Calculated properties

- amorphous In-Ga-Zn oxide (In:Ga:Zn = 4:1:1), Zn atom (bonded to 4 O; 2.87 Å from the defect) at an O vacancy holding two H (charge 0; as two H on metals; the missing O was bonded to 3 In and 1 Zn; nearest metals In at 2.1 Å, In at 2.1 Å, In at 2.1 Å, In at 3.3 Å and In at 3.8 Å): r2SCAN (remark: not checked against measurements; a learned potential made the glass; includes a lasting rearrangement of the glass; with the core hole its sign may differ) initial-state Zn 1s binding-energy shift (relative to its element's mean in the defect-free film) -0.20 eV, initial-state Zn 1s binding-energy shift (relative to the same atom without the defect) -0.19 eV
- amorphous SiO2 with one OH group to six Si (modelled as Si36O75H6), reaction Si-O + H2O → Si-OH + H-O of one molecule with one Si-O bond, at one 1.64 Å bond picked for a low transition state, with the attacked Si bonded to 4 O, and the leaving O to 2 Si at an angle of 120° to the bond, at the transition state: r2SCAN+rVV10 (remark: the glass is a bond-switching model) imaginary wavenumber with the rest of the glass held still 742 cm-1, distance from the attacked Si to the leaving O 2.06 Å, distance from the attacked Si to the molecule's O 1.72 Å, distance from the molecule's O to the transferred H 1.11 Å, distance from the leaving O to the transferred H 1.31 Å
- ruthenium (P6₃/mmc), interstitial boron diffusion, in the fastest direction, along [001]: PBEsol + harmonic transition-state theory on rescaled r2SCAN geometries and vibrations (remark: the same calculation in r2SCAN missed its lab check on diffusivities) log10 of the diffusivity in m²/s (100 °C) -30.6, log10 of the diffusivity in m²/s (400 °C) -19.7, log10 of the diffusivity in m²/s (800 °C) -14.7, activation energy of diffusion (Arrhenius slope at 400 °C) 1.81 eV, log10 of the diffusion prefactor D0 in m²/s (400 °C) -6.2
- InGaZnO₄ (amorphous, quench rate = 270 K/ps), Ga atom (bonded to 4 O at 1.82 to 1.89 Å) (the higher in coupling of 2 such), defect-free, quenched sample 8: r2SCAN with semicore states (remark: such values missed their lab check; a learned potential made the glass) quadrupole coupling C_Q of ⁷¹Ga 21.9 MHz
- 3C-silicon carbide (F4̄3m), copper dopant on a silicon site, neutral, 3 unpaired electrons, 1e20 defects/cm³: r2SCAN + T-matrix and Boltzmann transport (remark: this method missed its lab check; leaves out scattering by the defect's spin or reorientation) mean phonon-defect scattering rate from the force-constant change alone (2 THz) 0.086 ns⁻¹, mean phonon-defect scattering rate from the force-constant change alone (3 THz) 0.46 ns⁻¹, mean phonon-defect scattering rate from the force-constant change alone (4 THz) 1.6 ns⁻¹, mean phonon-defect scattering rate from the force-constant change alone (6 THz) 16 ns⁻¹, mean phonon-defect scattering rate from the force-constant change alone (8 THz) 130 ns⁻¹, mean phonon-defect scattering rate from the force-constant change alone (12 THz) 85 ns⁻¹
- adsorbed MoO(N(CH₃)₂) on Mo(111): optB88-vdW//rev-vdW-DF2 (remark: the same calculation in rev-vdW-DF2 missed its lab check) formation energy (against Mo(s), CH4(g), NH3(g), H2O(g) and H2(g)) -1.26 eV
- amorphous SiO₂ bearing 4.1 OH groups per square nanometer, O atom (in C8H11O2Si; bonded to C and Si) of the adsorbed product of the step O-H* + SiPh(OMe)3 → O-SiPh(OMe)2* + MeOH, coverage 0.69 per nm²: r2SCAN ΔSCF on r2SCAN+rVV10 geometries (remark: its lab check passed, but had no case like this; one small patch, and a learned potential made the glass; the surface is metastable, as it has a lower form; the product may have lower forms) core-level O 1s binding energy (from the vacuum level of the adsorbate-free surface, calibrated to one measured line) 538.15 eV, core-level O 1s binding-energy shift (relative to the substrate's own line) -0.06 eV, initial-state part of the O 1s shift (relative to the substrate's own line) -0.27 eV, final-state (screening) part of the O 1s shift (relative to the substrate's own line) 0.21 eV
- GaCl₃ on an initially clean TiO₂(101) surface, anatase polymorph, coverage 0.86 per nm², intact: HSE06-D3//r2SCAN+rVV10 (remark: not checked against measurements; counts from the monomer, though the vapour can be largely dimers) adsorption energy (negative if bound) -2.33 eV